First-principles data

DFT-r2SCAN run on hexagonal calcium magnesium hydride (Ca4Mg3H14) (P-62m, hexagonal), (10-12) surface finished: E_surf = 0.68 J m⁻²
RPBE run on ScNi2Ge (Fm-3m), (110) surface finished: E_ads(O) from RPBE = -1.944 eV
r2SCAN+U run on orthorhombic B2HfNi5O10 (Pnma, orthorhombic) finished: mass per unit volume = 6.17 g cm⁻³, E_compound − E_competing phases = -2 meV/atom
DFT-r2SCAN run on rhombohedral CdMgPo2 (R3m, rhombohedral), (11-20) surface (remark: on (11−20), C next to Cd, H to Cd and Po) finished: r²SCAN barrier height ΔE‡ for dissociating adsorbed CH4 = 2.46 eV, Ea(CH4(g) dissociative adsorption, r2SCAN) = 2.354 eV, transition-state (TS) energy for CH4 splitting at the r2SCAN level = 2.35 eV
DFT-r2SCAN run on tetragonal AsLaNi2Sb (P4/nmm, tetragonal) finished: mass per unit volume = 8.05 g cm⁻³, E_compound − E_competing phases = -15 meV/atom, crystal binding energy relative to isolated atoms = 4.57 eV atom⁻¹, electronic DOS g(EF) = 0.36 per eV per atom
DFT-r2SCAN run on rhombohedral Ba2NiRh intermetallic (R3m, rhombohedral) (remark: the magnetic order is undecided) finished: magnetic moment per atom = 0.16 μB per atom
DFT-r2SCAN run on orthorhombic barium metasilicate (BaSiO3) (P212121, orthorhombic) finished: volume per atom = 16.1 Å³/atom
r2SCAN+U run on FeCr4Sn3(PO4)8 (Cm) (remark: the magnetic order is undecided) finished: magnetic moment per atom = 0.21 μB per atom
DFT-r2SCAN run on TaNbC2 (R-3m), (10-14) surface finished: H adsorption energy (r2SCAN) = 0.03 eV
DFT-r2SCAN run on cubic vanadium cobalt silicide (V6CoSi) (Pm-3, cubic), (100) surface finished: E_surf = 2.59 J m⁻²
RPBE run on cubic Fe5Co3 intermetallic (Im-3m, cubic), (211) surface finished: E_surf = 2.35 J m⁻²
r2SCAN+rVV10 run on monoclinic AgGaSSe (Cc, monoclinic), (010) surface finished: E_surf = 0.52 J m⁻²
DFT-r2SCAN run on antiperovskite InNTi3, (310) surface finished: E_surf = 1.95 J m⁻²
DFT-r2SCAN run on Rb3AgPb4 (Pmmn), elements: metals finished: energy cost of the most favourable interchange of two atoms of different species = 1.09 eV
r2SCAN+rVV10 run on tetragonal Mg4SSe2Te (P-4m2, tetragonal), (100) surface finished: semilocal EA = 3.33 eV, ionisation potential from a semi-local functional = 5.82 eV
DFT-r2SCAN run on Mn3IrGe (P213) finished: volume per atom = 14.7 Å³/atom